First-principles data

Formula, Space group, Case, Method, Remark, Result
ordered In0.5Ga0.5Se, -, "ultrathin sheet, uniaxial Δa/a_0 = +2%, with a the shortest lattice vector", revPBE, doubtful, electron affinity 4.63 eV
trigonal K2GeF6, -, uniaxial [0001] strain of -0.5%, HSE06@PBE, -, calculated band gap 8.46 eV
Zr2TiS6, "P-3m1, No. 164", -, MACE-MPA-0 (machine-learned potential), -, lowest optical phonon at the zone centre (negative if imaginary) 27.64 cm⁻¹
ordered CoGe0.5Si0.5, "P21/m, No. 11", in the unit cell of Pd2GeSi, GGA-PBEsol, -, density of states within about 0.2 eV of the Fermi level 0.855 states/eV per atom
ordered Sc0.6Al0.4N, "Immm, No. 71", "[100], [001] shear strain component = +3%", LDA, -, hole mass (harmonic mean over directions) 0.407 m_e; energy relative to the unstrained cell 3.600 meV/atom; shear stress 3.900 GPa
ordered NiGe0.25Si0.75, "Pm, No. 6", -, PET-OMat-S (machine-learned potential), -, shear modulus (Hill average) 59.05 GPa; Young's modulus (Hill average) 157.3 GPa
ordered AlSe0.75S0.25, "P3m1, No. 156", -1.5% (0001) biaxial strain, r²SCAN, doubtful, mean electron effective mass 0.87 electron masses
MgH2TeO5, C2/c, -, GGA-PBEsol, -, transverse speed of sound in a polycrystal 2.570 km/s; elastic Debye temperature 373.2 K